First-principles data

Ba$_2$Sr$_3$(BO$_3$)$_3$Cl (Pnma) was studied in r2SCAN, where its formation enthalpy equals -3.02 eV atom⁻¹.
WMoO5 (P-1) was studied in r2SCAN+rVV10, where its formation enthalpy equals -2.25 eV atom⁻¹.
Within r2SCAN+U, Ga3VO6 (R3) is found to have a formation enthalpy of -2.23 eV atom⁻¹.
Within r2SCAN, LaCu5Si (P3) (no spin) is found to have a formation enthalpy of -0.17 eV atom⁻¹.
Ni$_2$ScNbO$_6$ (Pc) was studied in r2SCAN+U, where its formation enthalpy equals -2.49 eV atom⁻¹.
BaP (P$\bar{6}$2m) was studied in r2SCAN+rVV10, where its formation enthalpy equals -1.24 eV atom⁻¹.
ilmenite-type CoMnO$_3$ was studied in r2SCAN+U, where its formation enthalpy equals -1.68 eV atom⁻¹.
Within r2SCAN, La$_4$Fe$_6$O$_{15}$ (Cm) is found to have a formation enthalpy of -2.51 eV atom⁻¹.
MnRhZrO$_5$ (R3m) was studied in r2SCAN+U, where its formation enthalpy equals -2.13 eV atom⁻¹.
Within r2SCAN+U+rVV10, Cu$_3$FeGa$_2$Rh$_2$O$_9$ (P$\bar{6}$m2) is found to have a formation enthalpy of -1.30 eV atom⁻¹.
Within optB86b-vdW, Ag$_3$RuS$_8$ (P1) is found to have a formation enthalpy of -0.02 eV atom⁻¹.
LiTi$_3$CN$_3$ (Pm$\bar{3}$m) was studied in r2SCAN, where its formation enthalpy equals -1.38 eV atom⁻¹.